First-principles data

When Cu₃VO₆ in Cmc2₁, #36 is calculated with r²SCAN, the electron effective mass mn* (density of states) is 8.5 m₀, the conduction-band effective DOS at 300 K is 6.2e+20 per cm³, the energy offset of the next same-spin conduction band is 0.00 eV, the hole eff. mass is 4.4 m₀, the density of states effective mass of holes is 4.2 m₀ and the effective valence band density of states (300 K) is 2.2e+20 per cm³.
When Ca₃Ag₄In₇ in C2/m, #12 is calculated with r²SCAN, the average partial charge on calcium by Bader partitioning is 1.41 e, the average partial charge on silver by Bader partitioning is -0.79 e and the average partial charge on indium by Bader partitioning is -0.15 e.
When Rb₄SnO₃ in Cc, #9 is calculated with r2SCAN+rVV10, the electron effective mass mn* (density of states) is 3.3 m₀, the conduction-band effective DOS at 300 K is 1.5e+20 per cm³, the energy separation between the two lowest conduction bands is 0.30 eV, the hole eff. mass is 3.3 m₀, the density of states effective mass of holes is 4.9 m₀ and the effective valence band density of states (300 K) is 2.7e+20 per cm³.
We ran r²SCAN on ZnGa₈Al₂ in C2/m, #12 and found that its C_abs/V of a small sphere in water (400–700 nm) is 3.5 μm²/μm³ and its C_abs/V of a small sphere in water (700–1350 nm) is 0.94 μm²/μm³.
When Fe₃Ni in Pm3̄n, #223 is calculated with r²SCAN, the Im ε_inter at ħω = 3 eV is 14 and the Im ε_inter at ħω = 5 eV is 5.7.
We ran r²SCAN on C40 VSi₂ in P6₄22, #181 and found that its Im ε_inter at ħω = 0.5 eV is 29, its Im ε_inter at ħω = 0.75 eV is 16, its Im ε_inter at ħω = 1 eV is 14, its Im ε_inter at ħω = 1.25 eV is 13, its Im ε_inter at ħω = 1.5 eV is 19 and its Im ε_inter at ħω = 2 eV is 23.
When Ca₄PNSe in Cmcm, #63 is calculated with r2SCAN+SOC, the r2SCAN+SOC band gap is 1.14 eV.
When Co₂Ti₃P₆TeO₂₄ in R3, #146 is calculated with r2SCAN+U, the formation energy from the elements is -2.4 eV/atom.
When Ba₂BiInS₅ in Cmc2₁, #36 is calculated with r2SCAN+rVV10, the single-crystal elastic constant C44 is 21.4 GPa, the single-crystal elastic constant C55 is 36.8 GPa and the single-crystal elastic constant C66 is 26.1 GPa.
When Er₃CuSnS₇ in P6₃, #173 is calculated with r²SCAN, the ab-plane hole mass is 1.0 m₀ and the hole effective mass along the c axis is 2.7 m₀.
We ran r²SCAN on LaGeF in Cmcm, #63 and found that its reflectance at 450 nm is 34 %, its reflectance at 550 nm is 42 %, its reflectance at 633 nm is 41 % and its reflectance at 650 nm is 40 %.
When NdIrSi in P2₁3, #198 is calculated with r²SCAN, the unscreened intraband plasma energy is 2.66 eV, the energy of the lowest plasmon mode is 15.24 eV, the solar absorptance of an opaque sample is 47 %, the visible light transmittance of a 10 nm film is 23 % and the mean imaginary part of the interband dielectric function from 800 to 2500 nm is 26.